Q: What does PW91 give for FeSi-type cobalt monosilicide(001) surface (slab thickness = 4.4 Å) (remark: doubtful: it includes the strain energy of another functional's geometry)?
A: The surface energy σ is 1.80 J/m².

Q: What does HSE06@PBE give for WMoS2Te2 [P3m1]?
A: The computed max. energy gap near EF is 0.936 eV and the computed highest occupied to lowest unoccupied eigenvalue gap is 0.936 eV.

Q: What does PET-MAD-S 1.6+D3(BJ) (machine-learned potential) give for MgSbSe₃ [R-3]?
A: The isotropic shear modulus μ (Hill approximation) is 21.30 GPa, the Hill-averaged Young's modulus is 52.84 GPa, the stiffness matrix element C11 is 84.34 GPa, the stiffness matrix element C12 is 21.56 GPa, the stiffness matrix element C13 is 14.29 GPa and the stiffness matrix element C33 is 48.72 GPa.

Q: What does LDA give for B₆N₃AsP₂ [P31m]?
A: The volume is 8.8 A^3/atom.

Q: What does PBE give for Sn substituting for Sc in ScIn2GaO6 [R3] (1 in 4)?
A: The a is 5.439 Å, the c-axis length is 14.41 Å, the average distance from the impurity site to the 6 nearest atoms is 2.148 Å and the relative change in mean atomic volume is 1.409 %.

Task: estimate the PBEsol result for Cd8TeS3Se4 [R3m].
Answer: mh* (harmonic average over directions) 0.170 m₀ and excess enthalpy over a mechanical mixture of R3m Cd₂SSe and R3m Cd₂TeSe 7.575 meV per atom

Q: What does rSCAN give for C15 ScAl₂ [Fd-3m]?
A: The average DOS within approximately ±0.4 eV of the Fermi level is 0.502 states/eV per atom.

Task: estimate the HSE06 result for SiGe [P6₃mc].
Answer: computed max. energy gap near EF 1.000 eV and computed highest occupied to lowest unoccupied eigenvalue gap 1.000 eV
Measurements on Si0.5Ge0.5 (alloy, amorphous) find an optical gap of 1.45 eV (film, hydrogenated a-Si,Ge:H, about 50 at.% Ge, glow discharge, Tauc plot).